Computed values

CuPdO2 (space group #47) was studied in r2SCAN+U, where its shear modulus equals 25 GPa and its Young's modulus equals 71 GPa. Tb2Fe12As7 (space group #174) was studied in DFT-r2SCAN, where its shear modulus equals 41 GPa and its Young's modulus equals 110 GPa.